{"formula": "Σ21 (541)[-111] symmetric tilt grain boundary in bcc Nb", "xc": "DFT-PBEsol", "remark": "not checked against measurements; may depend on the cell's size", "work of separation per unit area [J/m²]": 3.97}
{"formula": "substitutional tantalum at the Zr site in the 180° polarization domain wall lying on (010) in Pca2_1 ZrO2", "case": "sign-flipped tetragonal distortion, zero polar-layer shift, Pbca-like at the wall, q = +1, defect at x = 0, y = 0, z = 0 of the nonpolar parent cell, areal density 1/(54 Å²) on the wall, wall migration with oxygen passing through the plane of cations", "xc": "HSE06 on r2SCAN+rVV10 geometries", "remark": "not checked against measurements", "total barrier to moving the same area of domain wall with no defect present [eV]": 0.768}
{"formula": "amorphous ternary oxide containing indium and gallium in a mole ratio of 2 to 1", "case": "O atom (bonded to 2 In and 1 Ga; 3.16 Å from the defect) at an O vacancy holding one H (charge +1; as H on metal; the missing O was bonded to 1 In and 2 Ga; nearest metals Ga at 2.1 Å, Ga at 2.5 Å, In at 3.1 Å, Ga at 3.2 Å and Ga at 3.6 Å)", "xc": "LAK on r2SCAN geometries", "remark": "such values missed their lab check; a learned potential made the glass", "¹⁷O NMR quadrupolar coupling parameter C_Q [MHz]": 4.53}
{"formula": "dissociation of TaFCl2 into TaCl2 and F in the gas phase", "xc": "r2SCAN-D4//ωB97X-D3(BJ)", "remark": "not checked against measurements; a ground state's spin is unsure", "ΔE_diss(0 K) [eV]": 6.48}
{"formula": "an N dangling bond (backed by three Ga) near the interface of Si3N4 on the polar faces of GaN", "case": "0.8 Å into the GaN from interface 2, the N face, (000-1), of GaN against Si3N4, total charge 0, reaction: N• + H2 → N-H + H", "xc": "HISS", "remark": "one path at one site in one model; the released atom ends up bonded, not free; the reactants have a lower arrangement; not checked against measurements", "ΔE‡ (forward) [eV]": 0.33}
{"formula": "4-layer stack of InSe in AbbA BccB AbbA BccB stacking", "case": "stacking listed bottom to top, anions in uppercase, symmetric dual-gate doping, electronic temperature 300 K, fixed atomic positions", "xc": "rev-vdW-DF2 with spin-orbit coupling", "remark": "not checked against measurements", "fraction of carriers in layer 1 from the bottom at an electron density of 0.3×10¹³ cm⁻²": 0.23, "fraction of carriers in layer 2 from the bottom at an electron density of 0.3×10¹³ cm⁻²": 0.28, "fraction of carriers in layer 3 from the bottom at an electron density of 0.3×10¹³ cm⁻²": 0.26, "fraction of carriers in layer 4 from the bottom at an electron density of 0.3×10¹³ cm⁻²": 0.23, "fraction of carriers in layer 1 from the bottom at an electron density of 1×10¹³ cm⁻²": 0.23, "fraction of carriers in layer 2 from the bottom at an electron density of 1×10¹³ cm⁻²": 0.28}
{"formula": "A15 V3Sb", "sg": "Pm-3n", "case": "after r2SCAN structural relaxation", "xc": "DFT-PBEsol", "product of bulk resistivity and electron mean free path, ρ₀λ, for constant mean free path [×10⁻¹⁶ Ω m²]": 26.6}
{"formula": "W adatom on a free-standing 1H-MoS2 monolayer containing a single top-layer S vacancy", "xc": "RPBE on r2SCAN+rVV10 geometries", "remark": "not checked against measurements; from below, a trap on the path costs more to leave; assumes that the spin changes freely", "top-to-bottom penetration barrier (E_b) from the as-landed adsorbed state [eV]": 3.22, "E_b(bottom→top) through the sheet, referenced to the landing site [eV]": 2.80}
{"formula": "methylated a-SiO2 (SiOCH model) with 2.8 Si-CH3 and 1.4 OH per nm²", "case": "reaction [C4H12NSi]* + Ru(chd)(CO)3 → [C4H12NSi]Ru(chd)(CO)2* + CO (Ru(chd)(CO)3 = tricarbonyl(1,3-cyclohexadiene)ruthenium) at a full inhibitor layer of bis(dimethylamino)dimethylsilane (bound by SiMe2(NMe2)2 + H* → SiC4H12N* + C2H7N; 0.7 per nm²), supercell area of 1.45 nm²", "xc": "optB88-vdW//r2SCAN+rVV10", "remark": "not checked against measurements; an unconfirmed saddle; one patch of a glass that a learned potential made; the slab may have a lower form", "apparent barrier (transition state vs. separated reactants) [eV]": 1.04, "activation energy E_a referenced to the adsorbed state [eV]": 1.88}
{"formula": "clean (100) surface of TiN", "case": "reaction MoCl5 → MoCl4* + Cl* at a full inhibitor layer of pivalic acid (bound by tBuCOOH → C5H9O2* + ½ H2; 3.9 per nm²), less one molecule per cell,, surface cell area 1.78 nm², p = 10 Pa", "xc": "transition-state theory on optB88-vdW//r2SCAN+rVV10", "remark": "not checked against measurements; a product has no bond to the surface, and might desorb; each molecule is taken to wait as the bound ion; the adsorbed precursor is ionized, so this holds only at about one per cell; the product can fall back, so it assumes a further step that takes 1 s; with estimated vibrations", "log10 of net reaction events per site per second at 250 °C, disregarding competing reactions": 2.0, "log10 of net reaction events per site per second at 400 °C, disregarding competing reactions": -1.1, "log10 of net reaction events per site per second at 550 °C, disregarding competing reactions": -3.6}
{"formula": "InGaZnO4 quenched into the amorphous state at 3 K ps⁻¹", "case": "O atom (bonded to 1 In, 1 Ga and 1 Zn at 1.80 to 2.06 Å), no defects, quench #2", "xc": "DFT-r2SCAN", "remark": "such values missed their lab check; a learned potential made the glass", "¹⁷O NMR quadrupolar coupling parameter C_Q [MHz]": 4.02, "EFG asymmetry parameter η": 0.40}
{"formula": "polar Pca2₁ phase of ZrO2 with 6.25 cat.% In and compensating vacancies on 1.56% of O sites", "case": "ε_biax = +2%, (001) film, one Zr30In2O63 SQS, monodomain, axes: 1 long, 3 along P (P = 0 in fluorite)", "xc": "r2SCAN+rVV10", "remark": "not checked against measurements", "effective piezoelectric coefficient d33,f of a clamped film along the film normal [pm/V]": -5.68}
{"formula": "silicon-I", "case": "substitutional Ni impurity, net spin moment: 0 μB for charge 0, 1 μB for charge -1", "xc": "DD-r2SCAN", "remark": "the spin is unsure", "total mass-weighted distortion ΔQ (0/-1) [amu^½ Å]": 2.31, "maximum ionic displacement between the 0 and -1 charge states [angstrom]": 0.14}
{"formula": "rhombohedral LaAlO3", "sg": "R-3c", "case": "vacancy of La, in its lowest form at each charge", "xc": "DD-r2SCAN", "remark": "rough, as the host's stress is far from linear; the supercell may bias an open shell's anisotropy; not checked against measurements", "sensitivity of the defect formation energy to biaxial tensile strain in the (001) plane, charge state -2, electron chemical potential at the VBM [meV/%]": 56, "strain derivative of the defect formation energy for uniaxial stress along [100] (tensile strain positive), charge state -2, E_F at the VBM, minimum over defect orientations [meV/%]": -62, "max ∂E_form/∂ε for [100] uniaxial stress, tension positive, maximum taken over orientations, charge state q = -2, ε_F = VBM [meV/%]": 51}
{"formula": "α-alumina", "case": "Cl–H complex (Cl_O–H_i), charge state +2, C1 symmetry", "xc": "RPBE at r2SCAN's lattice", "H–O bond length at the defect [angstrom]": 0.995, "H···O distance from the defect H atom to the nearest acceptor it points toward [angstrom]": 1.699}
{"formula": "ZrO2 (Pca2₁) doped with Si at 6.25% of the cation sublattice", "case": "uniform switching with polar-spacer interchange, (001) film, ε_biax = -1%, one quasirandom Zr30Si2O64 cell", "xc": "HSE06 on r2SCAN+rVV10 geometries", "calculated E_gap (at the transition state) [eV]": 5.48}